{"formula": "bare MgO(100)", "case": "recoil ejection of O from the surface, kick 25° from the outward normal at a random open azimuth to the O atom, which has 5 O-Mg bonds to the surface and is outermost, 1.41 nm² cell at 0 K, one trajectory after a recoil of 13.17 eV", "xc": "r2SCAN molecular dynamics", "kinetic energy of the O along the normal (at 43.91 fs) [eV]": 2.37, "kinetic energy of the O along the normal (at 54.09 fs) [eV]": 1.93, "kinetic energy of the O along the normal (at 64.94 fs) [eV]": 1.67}